Simulation summary

HfSe in No. 187
functional: r²SCAN
heat of formation: -1.3 eV atom⁻¹

La2Ru2GeSi in P4mm
functional: r2SCAN+SOC
heat of formation: -0.8 eV atom⁻¹

ScPtP in F-43m
functional: TM
heat of formation: -1.0 eV atom⁻¹

Al6Ga4TaZr in No. 121
functional: vdW-DF-cx
remark: doubtful: it includes the strain energy of another functional's geometry
heat of formation: -0.2 eV atom⁻¹

Sn3SSe3Te2 in No. 156
functional: r²SCAN
remark: doubtful: it includes the strain energy of another functional's geometry
heat of formation: -0.3 eV atom⁻¹

PtTi2N in No. 166
functional: LDA
remark: doubtful: it includes the strain energy of another functional's geometry
heat of formation: -1.5 eV atom⁻¹

BiCd2NaKAs in No. 44
functional: LAK
remark: doubtful: it includes the strain energy of another functional's geometry
heat of formation: -0.4 eV atom⁻¹

In3NPAs in P3m1
functional: rMS-RPBEl
heat of formation: 0.1 eV atom⁻¹

Pb4P2IBr in No. 10
functional: PBEsol+SOC
heat of formation: -0.3 eV atom⁻¹

Al6TaTi in No. 123
functional: PET-MAD-S 1.6 (machine-learned potential)
heat of formation: -0.4 eV atom⁻¹

Sc3InY2N6 in Pmmm
functional: N12
heat of formation: -1.2 eV atom⁻¹

TaRh2Cu in P4/mmm
functional: HSE06
remark: doubtful: it includes the strain energy of another functional's geometry
heat of formation: -0.6 eV atom⁻¹